Calculated properties

low-density non-crystalline InGaZnO4 (mass density 4.75 g/cm³), O atom (neighbours Zn at 1.96 Å (which has 4 O), In at 2.17 Å (5 O), In at 2.18 Å (6 O), In at 2.27 Å (5 O)), defect-free, melt-quenched sample 8, broadened by 1 eV, energy scale aligned to the experimental peak of ZnO
functional: r²SCAN with half a core hole
remark: such values missed their lab check; a learned potential made the glass
oxygen K-edge photoabsorption onset (defined by σ reaching 0.25 Mb): 531.49 eV
normalized first moment of the O K-edge XAS spectrum over 528–548 eV: 538.54 eV
energy of the 1st of 3 peaks in the oxygen K-edge X-ray absorption spectrum: 533.4 eV
O K-edge absorption peak energy (2nd of 3 peaks): 535.5 eV
photon energy at the 3rd of 3 O K-edge absorption maxima: 537.5 eV